DFT results

Calculations on Y3Se4O12F in P63, No. 173 with r²SCAN yield an rms vibrational amplitude of fluorine in the c direction at 298 K of 0.116 Å and an rms thermal displacement of F atoms normal to the c axis at 298 K of 0.100 Å.